Relaxed structures from a DFT study of atomic C adsorbed on Al-terminated RuAl(100) precovered with 11.2 CO per nm²

They can include metastable forms and reference structures, such as a clean host or a free molecule. Learned potentials proposed many of the starting structures, and made any amorphous part.

A slab (Al48C13O12Ru36), relaxed in rev-vdW-DF2 with the first 48 atoms held:
109
Lattice="10.7907 0 0 -4.1503 9.9606 0 0 0 25" pbc="T T F"
Al 0 0 6
Al 4.15 0.83 6
Al 8.3 1.66 6
Al 1.66 2.49 6
Al 5.81 3.32 6
Al -0.83 4.15 6
Al 3.32 4.98 6
Al 7.471 5.81 6
Al 0.83 6.64 6
Al 4.98 7.471 6
Al -1.66 8.3 6
Al 2.49 9.131 6
Ru 2.075 0.415 7.496
Ru 6.225 1.245 7.496
Ru -0.415 2.075 7.496
Ru 3.735 2.905 7.496
Ru 7.886 3.735 7.496
Ru 1.245 4.565 7.496
Ru 5.395 5.395 7.496
Ru -1.245 6.225 7.496
Ru 2.905 7.056 7.496
Ru 7.055 7.886 7.496
Ru 0.415 8.716 7.496
Ru 4.565 9.546 7.496
Al 0 0 8.993
Al 4.15 0.83 8.993
Al 8.3 1.66 8.993
Al 1.66 2.49 8.993
Al 5.81 3.32 8.993
Al -0.83 4.15 8.993
Al 3.32 4.98 8.993
Al 7.471 5.81 8.993
Al 0.83 6.64 8.993
Al 4.98 7.471 8.993
Al -1.66 8.3 8.993
Al 2.49 9.131 8.993
Ru 2.075 0.415 10.489
Ru 6.225 1.245 10.489
Ru -0.415 2.075 10.489
Ru 3.735 2.905 10.489
Ru 7.886 3.735 10.489
Ru 1.245 4.565 10.489
Ru 5.395 5.395 10.489
Ru -1.245 6.225 10.489
Ru 2.905 7.056 10.489
Ru 7.055 7.886 10.489
Ru 0.415 8.716 10.489
Ru 4.565 9.546 10.489
Al 4.146 0.836 11.965
Al 8.301 1.662 11.964
Al 1.677 2.471 11.966
Al 5.794 3.339 11.966
Al -0.83 4.148 11.964
Al 3.325 4.975 11.965
Al 7.448 5.819 11.966
Al 0.82 6.628 11.979
Al 4.986 7.469 11.967
Al -1.666 8.303 11.966
Al 2.5 9.144 11.979
Al -4.128 9.952 11.966
Ru 2.119 0.386 13.523
Ru 6.211 1.265 13.49
Ru -0.392 2.058 13.469
Ru 3.735 2.905 13.495
Ru 7.862 3.753 13.469
Ru 1.26 4.545 13.49
Ru 5.352 5.425 13.523
Ru -1.266 6.231 13.492
Ru 7.055 7.886 13.496
Ru 4.586 9.541 13.492
Ru 2.848 7.087 13.648
Ru 0.473 8.684 13.648
Al 0.018 0.005 14.844
Al 8.351 1.737 14.808
Al 1.66 2.471 14.843
Al 5.81 3.34 14.844
Al -0.88 4.074 14.808
Al 7.453 5.806 14.844
Al 4.149 0.903 14.878
Al 3.321 4.908 14.878
Al 5.042 7.499 14.874
C 1.661 7.886 14.926
Al -1.722 8.273 14.874
Al 0.59 6.271 15.055
Al 2.731 9.501 15.056
C 8.397 1.658 16.82
C -0.921 4.161 16.82
C 4.097 0.907 16.887
C 1.575 2.524 16.855
C 5.895 3.286 16.855
C 3.373 4.903 16.887
C 7.415 5.86 16.856
C 4.914 7.523 16.881
C -1.595 8.249 16.881
C -4.096 9.911 16.856
C 0.818 6.442 17.033
C 2.511 9.345 17.037
O 4.039 0.925 18.038
O 8.449 1.663 17.974
O 1.539 2.538 18.006
O 5.931 3.273 18.006
O -0.969 4.161 17.973
O 3.431 4.886 18.038
O 7.385 5.882 18.007
O 4.885 7.504 18.033
O -1.566 8.268 18.033
O -4.066 9.889 18.008
O 0.947 6.587 18.166
O 2.387 9.21 18.171

A slab (Al48C13O12Ru36), relaxed in rev-vdW-DF2 with the first 48 atoms held:
109
Lattice="10.7907 0 0 -4.1503 9.9606 0 0 0 25" pbc="T T F"
Al 0 0 6
Al 4.15 0.83 6
Al 8.3 1.66 6
Al 1.66 2.49 6
Al 5.81 3.32 6
Al -0.83 4.15 6
Al 3.32 4.98 6
Al 7.471 5.81 6
Al 0.83 6.64 6
Al 4.98 7.471 6
Al -1.66 8.3 6
Al 2.49 9.131 6
Ru 2.075 0.415 7.496
Ru 6.225 1.245 7.496
Ru -0.415 2.075 7.496
Ru 3.735 2.905 7.496
Ru 7.886 3.735 7.496
Ru 1.245 4.565 7.496
Ru 5.395 5.395 7.496
Ru -1.245 6.225 7.496
Ru 2.905 7.056 7.496
Ru 7.055 7.886 7.496
Ru 0.415 8.716 7.496
Ru 4.565 9.546 7.496
Al 0 0 8.993
Al 4.15 0.83 8.993
Al 8.3 1.66 8.993
Al 1.66 2.49 8.993
Al 5.81 3.32 8.993
Al -0.83 4.15 8.993
Al 3.32 4.98 8.993
Al 7.471 5.81 8.993
Al 0.83 6.64 8.993
Al 4.98 7.471 8.993
Al -1.66 8.3 8.993
Al 2.49 9.131 8.993
Ru 2.075 0.415 10.489
Ru 6.225 1.245 10.489
Ru -0.415 2.075 10.489
Ru 3.735 2.905 10.489
Ru 7.886 3.735 10.489
Ru 1.245 4.565 10.489
Ru 5.395 5.395 10.489
Ru -1.245 6.225 10.489
Ru 2.905 7.056 10.489
Ru 7.055 7.886 10.489
Ru 0.415 8.716 10.489
Ru 4.565 9.546 10.489
Al 4.135 0.834 11.981
Al 8.305 1.661 11.961
Al 1.682 2.453 11.985
Al 5.796 3.334 11.963
Al -0.836 4.143 11.954
Al 3.329 4.978 11.961
Al 7.444 5.815 11.962
Al 0.825 6.637 11.962
Al 4.978 7.465 11.962
Al -1.685 8.322 11.973
Al 2.499 9.148 11.975
Al -4.107 9.956 11.974
Ru 6.225 1.263 13.497
Ru -0.385 2.059 13.471
Ru 3.738 2.903 13.495
Ru 7.862 3.75 13.473
Ru 1.254 4.574 13.455
Ru 5.348 5.418 13.516
Ru -1.266 6.225 13.475
Ru 7.039 7.881 13.496
Ru 4.588 9.537 13.473
Ru 0.446 8.682 13.596
Ru 2.127 0.386 13.668
Ru 2.843 7.105 13.671
Al 8.36 1.74 14.811
Al 5.814 3.344 14.845
Al -0.876 4.08 14.797
Al 7.443 5.796 14.836
Al 10.752 0.005 14.866
Al 4.228 0.936 14.934
Al 1.627 2.599 14.905
Al 3.315 4.917 14.861
Al 5.044 7.489 14.879
C 1.611 7.951 14.9
Al -1.745 8.163 14.906
Al 0.6 6.29 15.029
Al 2.778 9.488 15.073
C 2.26 0.343 15.85
O -1.757 9.093 16.477
C 1.949 1.594 16.655
C 8.238 1.818 16.821
C 5.793 3.587 16.844
C -0.521 3.945 16.791
C 2.932 4.657 16.842
C 7.798 5.947 16.823
C 4.593 0.738 16.942
C 5.035 7.127 16.855
C 6.394 9.787 16.896
C 0.44 6.707 16.999
C 2.882 9.138 17.047
O 1.904 1.67 17.872
O -0.353 3.823 17.922
O 8.199 1.896 17.972
O 5.772 3.734 17.986
O 2.77 4.525 17.971
O 7.963 6.05 17.956
O 5.026 6.899 17.985
O 6.263 9.741 18.031
O 4.603 0.836 18.084
O 0.374 6.97 18.111
O 2.866 8.943 18.18

A slab (Al48C13O12Ru36), relaxed in rev-vdW-DF2 with the first 48 atoms held:
109
Lattice="10.7907 0 0 -4.1503 9.9606 0 0 0 25" pbc="T T F"
Al 0 0 6
Al 4.15 0.83 6
Al 8.3 1.66 6
Al 1.66 2.49 6
Al 5.81 3.32 6
Al -0.83 4.15 6
Al 3.32 4.98 6
Al 7.471 5.81 6
Al 0.83 6.64 6
Al 4.98 7.471 6
Al -1.66 8.3 6
Al 2.49 9.131 6
Ru 2.075 0.415 7.496
Ru 6.225 1.245 7.496
Ru -0.415 2.075 7.496
Ru 3.735 2.905 7.496
Ru 7.886 3.735 7.496
Ru 1.245 4.565 7.496
Ru 5.395 5.395 7.496
Ru -1.245 6.225 7.496
Ru 2.905 7.056 7.496
Ru 7.055 7.886 7.496
Ru 0.415 8.716 7.496
Ru 4.565 9.546 7.496
Al 0 0 8.993
Al 4.15 0.83 8.993
Al 8.3 1.66 8.993
Al 1.66 2.49 8.993
Al 5.81 3.32 8.993
Al -0.83 4.15 8.993
Al 3.32 4.98 8.993
Al 7.471 5.81 8.993
Al 0.83 6.64 8.993
Al 4.98 7.471 8.993
Al -1.66 8.3 8.993
Al 2.49 9.131 8.993
Ru 2.075 0.415 10.489
Ru 6.225 1.245 10.489
Ru -0.415 2.075 10.489
Ru 3.735 2.905 10.489
Ru 7.886 3.735 10.489
Ru 1.245 4.565 10.489
Ru 5.395 5.395 10.489
Ru -1.245 6.225 10.489
Ru 2.905 7.056 10.489
Ru 7.055 7.886 10.489
Ru 0.415 8.716 10.489
Ru 4.565 9.546 10.489
Al 0 0.004 11.977
Al 4.147 0.834 11.977
Al 8.304 1.656 11.977
Al 1.66 2.486 11.977
Al 5.814 3.312 11.973
Al -0.837 4.173 11.991
Al 3.3 4.966 11.961
Al 7.487 5.814 11.989
Al 0.813 6.636 11.989
Al 5 7.484 11.961
Al -1.654 8.277 11.991
Al 2.487 9.139 11.973
Ru 2.075 0.415 13.499
Ru 6.225 1.244 13.496
Ru -0.416 2.074 13.499
Ru 3.735 2.909 13.509
Ru 7.889 3.73 13.51
Ru 1.236 4.555 13.514
Ru 5.358 5.391 13.458
Ru 2.942 7.058 13.458
Ru 7.064 7.895 13.513
Ru 0.411 8.719 13.51
Ru 4.565 9.541 13.509
Ru -1.245 6.224 13.618
Al 5.807 3.324 14.842
Al 3.31 4.981 14.845
Al 7.336 5.783 14.846
Al 0.964 6.666 14.847
Al 4.99 7.468 14.845
Al 2.493 9.125 14.842
Al -0.004 0.01 14.858
Al 4.155 0.836 14.852
Al 8.295 1.652 14.852
Al 1.664 2.478 14.859
Al -0.828 4.11 14.906
Al -1.663 8.338 14.905
C -1.245 6.222 15.825
C -2.457 5.997 16.667
C -0.034 6.445 16.668
C 4.496 0.952 16.834
C 7.95 1.526 16.833
C 5.865 3.748 16.823
C 3.049 5.188 16.842
C 5.251 7.257 16.841
C 2.431 8.689 16.821
C 10.607 0.099 16.863
C 1.843 2.387 16.863
C -0.8 3.681 16.911
C -1.695 8.758 16.91
O 8.202 5.982 17.863
O 0.098 6.456 17.864
O 10.509 0.16 18.008
O 4.679 1.024 17.969
O 7.766 1.447 17.967
O 1.94 2.323 18.008
O -0.8 3.5 18.042
O 5.891 3.95 17.953
O 2.916 5.291 17.978
O 5.384 7.152 17.977
O 2.403 8.482 17.95
O -1.696 8.933 18.043

A slab (Al48C12O12Ru36), relaxed in rev-vdW-DF2 with the first 48 atoms held:
108
Lattice="10.7907 0 0 -4.1503 9.9606 0 0 0 25" pbc="T T F"
Al 0 0 6
Al 4.15 0.83 6
Al 8.3 1.66 6
Al 1.66 2.49 6
Al 5.81 3.32 6
Al -0.83 4.15 6
Al 3.32 4.98 6
Al 7.471 5.81 6
Al 0.83 6.64 6
Al 4.98 7.471 6
Al -1.66 8.3 6
Al 2.49 9.131 6
Ru 2.075 0.415 7.496
Ru 6.225 1.245 7.496
Ru -0.415 2.075 7.496
Ru 3.735 2.905 7.496
Ru 7.886 3.735 7.496
Ru 1.245 4.565 7.496
Ru 5.395 5.395 7.496
Ru -1.245 6.225 7.496
Ru 2.905 7.056 7.496
Ru 7.055 7.886 7.496
Ru 0.415 8.716 7.496
Ru 4.565 9.546 7.496
Al 0 0 8.993
Al 4.15 0.83 8.993
Al 8.3 1.66 8.993
Al 1.66 2.49 8.993
Al 5.81 3.32 8.993
Al -0.83 4.15 8.993
Al 3.32 4.98 8.993
Al 7.471 5.81 8.993
Al 0.83 6.64 8.993
Al 4.98 7.471 8.993
Al -1.66 8.3 8.993
Al 2.49 9.131 8.993
Ru 2.075 0.415 10.489
Ru 6.225 1.245 10.489
Ru -0.415 2.075 10.489
Ru 3.735 2.905 10.489
Ru 7.886 3.735 10.489
Ru 1.245 4.565 10.489
Ru 5.395 5.395 10.489
Ru -1.245 6.225 10.489
Ru 2.905 7.056 10.489
Ru 7.055 7.886 10.489
Ru 0.415 8.716 10.489
Ru 4.565 9.546 10.489
Al 0 0 11.981
Al 4.15 0.83 11.981
Al 8.3 1.66 11.981
Al 1.66 2.49 11.981
Al 5.81 3.32 11.981
Al -0.83 4.15 11.981
Al 3.32 4.98 11.981
Al 7.471 5.81 11.981
Al 0.83 6.64 11.981
Al 4.98 7.47 11.981
Al -1.66 8.301 11.981
Al 2.49 9.13 11.981
Ru 2.075 0.415 13.506
Ru 6.226 1.246 13.506
Ru -0.415 2.075 13.506
Ru 3.735 2.905 13.506
Ru 7.886 3.736 13.506
Ru 1.245 4.565 13.506
Ru 5.395 5.395 13.506
Ru -1.245 6.226 13.506
Ru 2.905 7.055 13.506
Ru 7.055 7.885 13.506
Ru 0.415 8.716 13.506
Ru 4.565 9.546 13.506
Al 0 0 14.857
Al 4.15 0.83 14.857
Al 8.301 1.66 14.856
Al 1.66 2.49 14.857
Al 5.811 3.32 14.857
Al -0.83 4.151 14.856
Al 3.32 4.98 14.857
Al 7.47 5.811 14.857
Al 0.83 6.64 14.857
Al 4.98 7.471 14.857
Al -1.66 8.3 14.857
Al 2.49 9.131 14.857
C 4.136 0.853 16.871
C 8.339 1.673 16.871
C 1.616 2.468 16.87
C 5.837 3.316 16.871
C -0.832 4.19 16.871
C 3.317 4.931 16.87
C 7.456 5.833 16.871
C 0.869 6.653 16.87
C 4.936 7.449 16.87
C -1.633 8.296 16.871
C 2.488 9.171 16.87
C 6.637 9.912 16.87
O 4.128 0.864 18.022
O 8.358 1.678 18.022
O 1.594 2.459 18.022
O 5.85 3.313 18.022
O -0.834 4.209 18.022
O 3.316 4.908 18.022
O 7.449 5.844 18.022
O 0.887 6.659 18.022
O 4.915 7.439 18.022
O -1.621 8.293 18.022
O 2.486 9.19 18.022
O 6.636 9.889 18.022
